Within WC, CsCrTe2 [R3m] is found to have a hole eff. mass (directional harmonic avg.) of 1.691 m0, a largest on-site spin moment of 2.876 μB, a magnetocrystalline anisotropy energy (positive for an easy axis) of 0.056 meV atom⁻¹, a Ku of 0.289 MJ/m³ and a μ_orb of the most magnetic element of 0.037 μB.
MgGa2Se4 [P-42m] was studied in DFT-PBEsol, where its effective mass of electrons equals 0.15 m0.
Within MS-PBEl, AlGa5N5As [P3m1] (under 3 GPa pressure) is found to have a calculated band-gap energy of 0.00 eV.
Pb2FeTaO6 [P4/mmm] (-1.2% biaxial strain in the (110) plane) was studied in r²SCAN+SOC (remark: not the ground state), where its net magnetic moment μ equals 0.48 μB/atom.
Within MS-B86bl, Cu3Ni [P4/mmm] is found to have an electronic density of states near the Fermi level (within about 0.2 eV) of 0.543 states/eV per atom and a Fermi-surface average of vF of 5.157 10⁵ m/s.
Within r²SCAN+rVV10, Zr5Se8Te2 [P3m1] (under biaxial strain of -2% in the (0001) plane) is found to have an electronic density of states near the Fermi level (within about 0.4 eV) of 0.198 states/eV per atom, an E(ε) − E(0) of 9.060 meV atom⁻¹ and a mean in-plane normal stress in the tension-positive convention of -2.592 GPa.
Within r²SCAN+D3(BJ), In5Ga3Se8 [P3m1] (-1% uniaxial strain along [11-20]) is found to have an E(ε) − E(0) of 0.654 meV atom⁻¹ and a uniaxial normal stress (compression negative) of -0.731 GPa.
Within MS0, Sc6ZrSnO2 [Cm] is found to have an atomic volume of 18.9 Å³ per atom.
Within vdW-DF-C09, wolframite-type ScTaO4 (+1.2% [010] uniaxial strain) (remark: doubtful) is found to have a hole eff. mass (directional harmonic avg.) of 3.550 m0.
C24H12B2N4S4 [P-1] (at 2 GPa) was studied in rVV10 (remark: without LO-TO splitting), where its top zone-centre optical mode equals 3152 cm-1.
Within DD-r²SCANH, CH3F2NOS [P-1] (under 0.5 GPa pressure) is found to have a calculated band-gap energy of 9.61 eV.
CeAuGe [P6_3mc] (-2.4% biaxial strain parallel to (11-20), zero out-of-plane strain) was studied in DFT-PBEsol, where its net magnetic moment μ equals 0.33 μB/atom.
Within DFT-PBEsol, W3AgO8 [C2/m] (on the lattice of Cr3AgO8) is found to have an average nearest-neighbour interatomic distance of 1.876 Å and a mean first-shell distance ⟨R⟩ for the W site of 1.861 Å.
Within Stillinger-Weber (force field), HgS [R3m] is found to have a modulus of rigidity (Hill average) of 24.23 GPa, a modulus of elasticity (Hill average) of 65.03 GPa, an elastic stiffness coefficient c11 of 102.9 GPa, an elastic stiffness coefficient c12 of 53.88 GPa, an elastic stiffness coefficient c13 of 49.01 GPa and an elastic stiffness coefficient c33 of 107.8 GPa.
Fr8Pd4SbAs3 [Imm2] was studied in DFT-r2SCAN, where its electronic density of states near the Fermi level (within about 0.4 eV) equals 0.567 states/eV per atom.
RbKAs6 [I422] was studied in DFT-PBEsol, where its min. optical phonon freq. at Γ (imag. as negative) equals -59.32 cm-1.